First-principles data

- ordered AlIn1.5Ga0.5NAs2 (Cm, #8): PET-OMAD-S (machine-learned potential) (remark: doubtful: the cell and its end members may not have kept one structure) energy of mixing from In5GaN2As4 and Al5GaN2As4 in the Cm structure 63.76 meV/atom